Relaxed structures from a DFT study of Mo((CH3)3CN)2(CH3NCH2)(N(CH3)2) adsorbed on Mo/Si-terminated tetragonal MoSi2(110)

They can include metastable forms and reference structures, such as a clean host or a free molecule. Learned potentials proposed many of the starting structures, and made any amorphous part.

A slab (C12H29Mo37N4Si72), relaxed in rev-vdW-DF2 with the first 54 atoms held:
154
Lattice="13.6297 0 0 -6.8034 11.8102 0 0 0 25" pbc="T T F"
Si 3.422 0.648 6
Si 7.966 0.648 6
Si 12.509 0.648 6
Mo 1.138 1.968 6
Mo 5.681 1.968 6
Mo 10.224 1.968 6
Si -1.147 3.289 6
Si 3.396 3.289 6
Si 7.94 3.289 6
Si 1.154 4.585 6
Si 5.698 4.585 6
Si 10.241 4.585 6
Mo -1.13 5.905 6
Mo 3.413 5.905 6
Mo 7.956 5.905 6
Si -3.415 7.226 6
Si 1.129 7.226 6
Si 5.672 7.226 6
Si -1.113 8.521 6
Si 3.43 8.521 6
Si 7.973 8.521 6
Mo -3.398 9.842 6
Mo 1.145 9.842 6
Mo 5.689 9.842 6
Si -5.683 11.162 6
Si -1.139 11.162 6
Si 3.404 11.162 6
Mo 0 0 8.274
Mo 4.543 0 8.274
Mo 9.086 0 8.274
Si 2.259 1.321 8.274
Si 6.802 1.321 8.274
Si 11.345 1.321 8.274
Si 0.017 2.616 8.274
Si 4.56 2.616 8.274
Si 9.103 2.616 8.274
Mo -2.268 3.937 8.274
Mo 2.275 3.937 8.274
Mo 6.819 3.937 8.274
Si -0.009 5.257 8.274
Si 4.534 5.257 8.274
Si 9.077 5.257 8.274
Si -2.251 6.553 8.274
Si 2.292 6.553 8.274
Si 6.835 6.553 8.274
Mo -4.536 7.873 8.274
Mo 0.008 7.873 8.274
Mo 4.551 7.873 8.274
Si -2.277 9.194 8.274
Si 2.266 9.194 8.274
Si 6.809 9.194 8.274
Si -4.519 10.49 8.274
Si 0.024 10.49 8.274
Si 4.568 10.49 8.274
Mo 1.138 1.969 10.514
Mo 5.67 1.958 10.53
Mo 10.219 1.954 10.514
Mo -1.114 5.931 10.54
Mo 3.413 5.915 10.527
Mo 7.958 5.906 10.508
Mo 5.682 9.835 10.518
Mo -3.393 9.854 10.519
Si 3.406 0.665 10.561
Si 7.97 0.651 10.583
Si 12.505 0.652 10.565
Si -1.145 3.288 10.559
Si 3.397 3.288 10.573
Si 7.943 3.29 10.562
Si 1.148 4.583 10.569
Si 5.7 4.583 10.571
Si 10.239 4.584 10.553
Si -3.416 7.219 10.562
Si 1.135 7.222 10.57
Si 5.685 7.216 10.558
Si -1.112 8.517 10.563
Si 3.431 8.524 10.56
Si 7.97 8.522 10.561
Mo 1.148 9.825 10.581
Si -5.686 11.167 10.56
Si -1.148 11.165 10.552
Si 3.399 11.166 10.591
Mo 6.827 3.93 12.712
Mo 11.351 3.926 12.686
Mo 2.267 3.95 12.704
Mo -4.522 7.895 12.696
Mo 4.56 7.86 12.71
Si 0.005 10.554 12.746
Mo 6.825 11.805 12.704
Si 2.228 1.346 12.848
Si 6.778 1.388 12.81
Si 11.319 1.355 12.822
Si 0.036 2.599 12.837
Si 9.157 2.618 12.796
Si -0.054 5.238 12.85
Si 4.515 5.237 12.824
Si 9.054 5.265 12.825
Si -2.24 6.5 12.82
Si 2.32 6.505 12.811
Si 6.882 6.537 12.834
Si -2.338 9.164 12.752
Si 6.801 9.205 12.82
Si -4.557 10.476 12.804
Si 4.624 10.494 12.79
Mo -2.235 11.773 12.784
Mo 9.065 0.001 12.882
Si 4.57 2.632 12.865
Si 2.352 9.154 12.901
Mo -0.04 7.907 13.039
H -2.453 11.006 14.468
H 4.439 7.392 14.717
C -1.593 11.766 14.927
N -0.221 8.182 14.96
Mo 1.156 9.804 14.963
N 9.07 0.036 15.107
H -2.94 7.782 15.234
H -1.544 5.687 15.346
H 5.055 9.037 15.334
H 4.124 10.829 15.347
H 7.491 1.454 15.374
H 4.679 0.721 15.522
H 9.138 2.116 15.513
H 11.005 0.785 15.597
C 4.688 8.043 15.605
N -0.601 11.15 15.597
C 8.502 1.237 15.739
H 2.468 6.287 15.689
C 3.581 11.689 15.754
N 2.397 8.93 15.901
H 0.092 5.725 16.042
H 5.499 7.496 16.113
C -0.946 7.646 16.145
C -2.4 8.147 16.123
H -2.436 9.246 16.117
C -0.933 6.11 16.155
C 3.421 8.093 16.48
C 2.912 6.642 16.631
H 8.479 1.129 16.838
H 3.456 11.544 16.843
H 3.757 5.98 16.881
H -2.935 7.782 17.014
C -0.557 11.521 17.021
H -1.339 5.743 17.111
H 6.091 0.794 17.162
H 2.164 6.549 17.428
C -0.312 8.113 17.467
H -0.269 9.202 17.537
H 0.41 11.248 17.465
H 0.705 7.729 17.581
H -1.35 10.995 17.579
H 4.283 9.638 17.772
C 3.801 8.655 17.865
H -0.922 7.743 18.306
H 4.498 7.972 18.374
H 2.9 8.765 18.486

A slab (C12H29Mo37N4Si72), relaxed in rev-vdW-DF2 with the first 54 atoms held:
154
Lattice="13.6297 0 0 -6.8034 11.8102 0 0 0 25" pbc="T T F"
Si 3.422 0.648 6
Si 7.966 0.648 6
Si 12.509 0.648 6
Mo 1.138 1.968 6
Mo 5.681 1.968 6
Mo 10.224 1.968 6
Si -1.147 3.289 6
Si 3.396 3.289 6
Si 7.94 3.289 6
Si 1.154 4.585 6
Si 5.698 4.585 6
Si 10.241 4.585 6
Mo -1.13 5.905 6
Mo 3.413 5.905 6
Mo 7.956 5.905 6
Si -3.415 7.226 6
Si 1.129 7.226 6
Si 5.672 7.226 6
Si -1.113 8.521 6
Si 3.43 8.521 6
Si 7.973 8.521 6
Mo -3.398 9.842 6
Mo 1.145 9.842 6
Mo 5.689 9.842 6
Si -5.683 11.162 6
Si -1.139 11.162 6
Si 3.404 11.162 6
Mo 0 0 8.274
Mo 4.543 0 8.274
Mo 9.086 0 8.274
Si 2.259 1.321 8.274
Si 6.802 1.321 8.274
Si 11.345 1.321 8.274
Si 0.017 2.616 8.274
Si 4.56 2.616 8.274
Si 9.103 2.616 8.274
Mo -2.268 3.937 8.274
Mo 2.275 3.937 8.274
Mo 6.819 3.937 8.274
Si -0.009 5.257 8.274
Si 4.534 5.257 8.274
Si 9.077 5.257 8.274
Si -2.251 6.553 8.274
Si 2.292 6.553 8.274
Si 6.835 6.553 8.274
Mo -4.536 7.873 8.274
Mo 0.008 7.873 8.274
Mo 4.551 7.873 8.274
Si -2.277 9.194 8.274
Si 2.266 9.194 8.274
Si 6.809 9.194 8.274
Si -4.519 10.49 8.274
Si 0.024 10.49 8.274
Si 4.568 10.49 8.274
Mo 5.666 1.944 10.533
Mo 1.136 1.963 10.528
Mo 10.222 1.97 10.507
Si 10.241 4.582 10.547
Mo -1.119 5.906 10.512
Mo 3.417 5.903 10.508
Mo 7.97 5.928 10.523
Mo 1.143 9.834 10.516
Mo 5.692 9.848 10.522
Si 3.418 0.653 10.581
Si 7.965 0.652 10.561
Si 12.492 0.658 10.557
Si -1.148 3.291 10.565
Si 3.403 3.292 10.567
Si 7.944 3.291 10.553
Si 1.158 4.587 10.57
Si 5.697 4.588 10.555
Si -3.409 7.221 10.556
Si 1.144 7.215 10.559
Si 5.674 7.221 10.568
Si -1.105 8.518 10.563
Si 3.427 8.518 10.567
Si 7.971 8.516 10.591
Mo -3.4 9.843 10.609
Si -5.69 11.166 10.56
Si -1.138 11.162 10.579
Si 3.404 11.162 10.563
Mo 13.61 0.022 12.709
Mo 2.288 3.933 12.708
Mo 6.832 3.957 12.681
Mo 11.347 3.954 12.697
Mo 0.011 7.863 12.713
Mo 4.552 7.874 12.704
Mo 2.272 11.802 12.697
Si 11.306 1.346 12.821
Si 2.217 1.385 12.83
Si 6.8 1.382 12.815
Si 0.015 2.643 12.819
Si 4.607 2.638 12.827
Si 9.109 2.598 12.826
Si 9.052 5.235 12.773
Si -0.009 5.263 12.839
Si 4.531 5.277 12.823
Si -2.212 6.507 12.779
Si 2.315 6.532 12.827
Si 6.836 6.526 12.841
Si -2.234 9.116 12.829
Si 2.266 9.194 12.838
Si 6.753 9.199 12.81
Si 0.098 10.479 12.778
Si 4.552 10.471 12.811
Mo -4.52 7.885 12.935
Si -4.61 10.558 12.857
Mo 4.599 0.002 13.04
H -0.021 0.508 14.76
C -3.973 6.932 14.931
H -0.413 8.004 14.902
Mo -3.48 10.068 15.038
N -2.09 11.656 14.989
H -2.898 6.944 15.143
N -4.656 8.122 15.128
H 7.207 1.103 15.207
H -0.269 9.769 15.235
H 9.151 6.015 15.269
H 6.209 10.663 15.331
H 5.304 2.614 15.362
H 7.214 7.049 15.642
C 6.538 11.661 15.636
C -0.643 8.839 15.683
H 7.053 8.827 15.658
H 1.63 1.782 15.911
C 7.729 7.996 15.888
N -4.771 10.917 15.921
H 3.721 2.09 15.982
N -2.021 8.91 16.009
H 12.496 0.369 16.118
C 6.834 0.604 16.114
C 5.296 0.575 16.157
C 4.803 2.034 16.151
H 0.469 11.408 16.161
H 0 8.58 16.545
C -5.859 11.621 16.554
C 1.359 1.267 16.845
H 7.207 1.182 16.975
H 7.952 8.004 16.969
H 5.035 2.513 17.115
H -2.072 7.131 17.192
C -2.348 8.204 17.238
H 0.513 1.805 17.301
H -3.424 8.267 17.448
H 2.209 1.309 17.537
C -1.904 11.732 17.496
H -1.453 10.738 17.596
H -2.992 11.623 17.585
H 6.991 9.928 17.716
C -6.229 10.932 17.884
H -1.812 8.638 18.106
H 5.262 0.55 18.324
H 6.648 11.528 18.421
H -5.336 10.844 18.52

A slab (C12H29Mo37N4Si72), relaxed in rev-vdW-DF2 with the first 54 atoms held:
154
Lattice="13.6297 0 0 -6.8034 11.8102 0 0 0 25" pbc="T T F"
Si 3.422 0.648 6
Si 7.966 0.648 6
Si 12.509 0.648 6
Mo 1.138 1.968 6
Mo 5.681 1.968 6
Mo 10.224 1.968 6
Si -1.147 3.289 6
Si 3.396 3.289 6
Si 7.94 3.289 6
Si 1.154 4.585 6
Si 5.698 4.585 6
Si 10.241 4.585 6
Mo -1.13 5.905 6
Mo 3.413 5.905 6
Mo 7.956 5.905 6
Si -3.415 7.226 6
Si 1.129 7.226 6
Si 5.672 7.226 6
Si -1.113 8.521 6
Si 3.43 8.521 6
Si 7.973 8.521 6
Mo -3.398 9.842 6
Mo 1.145 9.842 6
Mo 5.689 9.842 6
Si -5.683 11.162 6
Si -1.139 11.162 6
Si 3.404 11.162 6
Mo 0 0 8.274
Mo 4.543 0 8.274
Mo 9.086 0 8.274
Si 2.259 1.321 8.274
Si 6.802 1.321 8.274
Si 11.345 1.321 8.274
Si 0.017 2.616 8.274
Si 4.56 2.616 8.274
Si 9.103 2.616 8.274
Mo -2.268 3.937 8.274
Mo 2.275 3.937 8.274
Mo 6.819 3.937 8.274
Si -0.009 5.257 8.274
Si 4.534 5.257 8.274
Si 9.077 5.257 8.274
Si -2.251 6.553 8.274
Si 2.292 6.553 8.274
Si 6.835 6.553 8.274
Mo -4.536 7.873 8.274
Mo 0.008 7.873 8.274
Mo 4.551 7.873 8.274
Si -2.277 9.194 8.274
Si 2.266 9.194 8.274
Si 6.809 9.194 8.274
Si -4.519 10.49 8.274
Si 0.024 10.49 8.274
Si 4.568 10.49 8.274
Si 3.409 0.659 10.537
Mo 10.209 1.943 10.538
Mo 1.133 1.969 10.507
Mo 5.678 1.964 10.522
Mo -1.125 5.925 10.517
Mo 3.427 5.914 10.531
Mo 7.958 5.901 10.512
Si 3.439 8.52 10.545
Mo -3.396 9.845 10.523
Mo 1.17 9.839 10.533
Mo 5.692 9.83 10.512
Si 7.958 0.616 10.607
Si 12.506 0.654 10.562
Si -1.148 3.29 10.554
Si 3.393 3.292 10.571
Si 7.946 3.278 10.563
Si 1.149 4.588 10.561
Si 5.699 4.583 10.57
Si 10.238 4.584 10.559
Si -3.406 7.226 10.561
Si 1.12 7.232 10.586
Si 5.689 7.209 10.559
Si -1.087 8.544 10.614
Si 7.977 8.512 10.554
Si -5.681 11.163 10.557
Si -1.131 11.155 10.6
Si 3.397 11.166 10.57
Mo 4.479 0.046 12.701
Mo -2.259 3.946 12.69
Mo 6.831 3.916 12.7
Mo 2.264 3.955 12.711
Mo 9.089 7.869 12.703
Si 2.263 9.15 12.741
Si 4.625 10.508 12.735
Mo 6.806 11.784 12.698
Si 2.197 1.348 12.827
Si 6.772 1.335 12.773
Si 11.314 1.359 12.825
Si 0.036 2.606 12.824
Si 4.579 2.644 12.826
Si 9.148 2.635 12.847
Si -0.065 5.277 12.799
Si 9.051 5.268 12.836
Si -2.239 6.512 12.818
Si 2.308 6.492 12.797
Si 6.856 6.515 12.839
Mo 4.532 7.903 12.78
Si -2.344 9.182 12.796
Si 6.854 9.204 12.785
Si -4.529 10.472 12.815
Si 4.528 5.24 12.856
Mo 0.022 7.884 12.9
Mo 2.326 11.786 13.01
Si -0.339 10.574 13.411
H 4.848 8.572 14.53
H 4.11 0.324 14.893
C 3.952 7.841 14.909
Mo 1.418 9.851 14.96
N 2.51 11.523 15.001
N 0.06 7.736 15.094
N -0.389 10.652 15.17
H 5.243 11.745 15.229
H 1.677 6.356 15.321
H 5.934 1.691 15.415
H 10.834 2.132 15.37
H 0.053 5.636 15.441
H -1.777 8.757 15.442
H 4.435 7.055 15.516
H -1.87 6.972 15.566
N 2.952 8.49 15.578
C 0.657 6.535 15.687
C -1.238 7.862 15.772
H -3.047 10.595 15.768
C -2.558 11.575 15.856
H 9.198 2.227 16.055
C 4.703 11.443 16.141
C 10.088 0.227 16.168
C 6.314 1.084 16.249
H 7.406 1.07 16.168
C 10.187 1.758 16.176
H 4.673 10.344 16.17
C -1.067 11.465 16.191
H 3.709 0.371 16.605
H 0.677 6.609 16.791
H -1.098 7.915 16.869
C 2.866 8.153 17.003
H 5.279 11.806 17.008
H 10.614 2.093 17.135
H 6.029 1.584 17.188
H 3.01 7.073 17.172
H 1.875 8.424 17.407
H 2.359 10.542 17.486
C 2.612 11.612 17.488
H 3.629 8.696 17.587
H -1.503 9.847 17.6
C -0.942 10.789 17.572
H 8.502 0.375 17.682
H 0.108 10.573 17.815
H 3.301 11.778 18.331
H -1.341 11.45 18.356

A slab (C12H29Mo37N4Si72), relaxed in rev-vdW-DF2 with the first 54 atoms held:
154
Lattice="13.6297 0 0 -6.8034 11.8102 0 0 0 25" pbc="T T F"
Si 3.422 0.648 6
Si 7.966 0.648 6
Si 12.509 0.648 6
Mo 1.138 1.968 6
Mo 5.681 1.968 6
Mo 10.224 1.968 6
Si -1.147 3.289 6
Si 3.396 3.289 6
Si 7.94 3.289 6
Si 1.154 4.585 6
Si 5.698 4.585 6
Si 10.241 4.585 6
Mo -1.13 5.905 6
Mo 3.413 5.905 6
Mo 7.956 5.905 6
Si -3.415 7.226 6
Si 1.129 7.226 6
Si 5.672 7.226 6
Si -1.113 8.521 6
Si 3.43 8.521 6
Si 7.973 8.521 6
Mo -3.398 9.842 6
Mo 1.145 9.842 6
Mo 5.689 9.842 6
Si -5.683 11.162 6
Si -1.139 11.162 6
Si 3.404 11.162 6
Mo 0 0 8.274
Mo 4.543 0 8.274
Mo 9.086 0 8.274
Si 2.259 1.321 8.274
Si 6.802 1.321 8.274
Si 11.345 1.321 8.274
Si 0.017 2.616 8.274
Si 4.56 2.616 8.274
Si 9.103 2.616 8.274
Mo -2.268 3.937 8.274
Mo 2.275 3.937 8.274
Mo 6.819 3.937 8.274
Si -0.009 5.257 8.274
Si 4.534 5.257 8.274
Si 9.077 5.257 8.274
Si -2.251 6.553 8.274
Si 2.292 6.553 8.274
Si 6.835 6.553 8.274
Mo -4.536 7.873 8.274
Mo 0.008 7.873 8.274
Mo 4.551 7.873 8.274
Si -2.277 9.194 8.274
Si 2.266 9.194 8.274
Si 6.809 9.194 8.274
Si -4.519 10.49 8.274
Si 0.024 10.49 8.274
Si 4.568 10.49 8.274
Mo 1.142 1.971 10.518
Mo 5.683 1.966 10.511
Mo 10.232 1.984 10.516
Mo 3.411 5.9 10.514
Mo 7.96 5.911 10.518
Mo -3.399 9.834 10.528
Mo 1.13 9.816 10.536
Mo 5.686 9.843 10.509
Si 3.423 0.65 10.57
Si 7.965 0.649 10.556
Si 12.504 0.648 10.562
Si -1.155 3.29 10.59
Si 3.41 3.279 10.559
Si 7.942 3.284 10.563
Si 1.158 4.581 10.552
Si 5.701 4.58 10.566
Si 10.244 4.582 10.592
Mo -1.127 5.918 10.598
Si -3.418 7.226 10.555
Si 1.13 7.228 10.577
Si 5.673 7.225 10.562
Si -1.117 8.523 10.58
Si 3.43 8.526 10.563
Si 7.958 8.531 10.554
Si -5.686 11.165 10.569
Si -1.135 11.165 10.565
Si 3.406 11.163 10.554
Mo 9.097 0.012 12.686
Mo 13.617 0.006 12.71
Mo 2.288 3.941 12.697
Mo 6.828 3.933 12.709
Mo 4.545 7.863 12.697
Mo 9.079 7.892 12.704
Mo -2.253 11.801 12.706
Si 2.254 1.331 12.845
Si 6.794 1.333 12.825
Si 11.301 1.334 12.801
Si 0.057 2.566 12.791
Si 4.59 2.589 12.837
Si 9.129 2.582 12.817
Si 0.034 5.185 12.808
Si 4.542 5.254 12.825
Si 9.021 5.26 12.795
Si 2.37 6.541 12.775
Si 6.83 6.534 12.813
Si -2.318 9.248 12.82
Si 2.256 9.246 12.821
Si 6.766 9.214 12.828
Si -4.519 10.509 12.817
Si 0.067 10.506 12.823
Si 4.584 10.479 12.825
Mo -2.257 3.956 12.891
Si -2.345 6.599 12.876
Mo 0.047 7.852 13.046
H -4.537 8.352 14.732
H 1.667 3.673 15.018
Mo -1.211 6.07 15.011
N 0.165 7.654 15.007
N -2.193 3.933 15.121
H 2.241 5.367 15.223
H 2.739 8.706 15.246
H -0.488 2.657 15.322
H 8.492 6.683 15.286
H 0.912 10.371 15.27
H 9.513 4.802 15.416
H 11.564 1.856 15.527
H 9.579 3.032 15.645
C 8.821 7.679 15.596
C -1.502 2.789 15.724
C 1.759 4.525 15.738
C 10.13 3.982 15.801
H -2.809 9.557 15.849
N -2.503 6.878 15.921
H -0.679 10.015 15.985
H 7.976 8.195 16.08
C 0.403 9.874 16.108
N 0.424 4.913 16.176
H 2.629 7.212 16.209
C 2.303 8.261 16.154
C 0.771 8.38 16.171
C -3.582 7.63 16.519
H 2.393 4.19 16.577
H -1.429 2.892 16.827
C -3.132 9.079 16.786
H 10.267 4.12 16.891
H 2.724 8.798 17.02
H 0.72 10.379 17.034
H -3.977 9.658 17.192
C 0.12 4.662 17.394
H -0.784 7.628 17.531
C 0.291 7.839 17.537
H -2.306 9.118 17.508
H 9.233 5.959 17.68
H -0.866 4.945 17.773
H 0.829 6.925 17.815
C -3.977 6.959 17.849
H 0.831 4.177 18.079
H 0.501 8.585 18.317
H 8.9 7.57 18.369
H -3.096 6.866 18.503
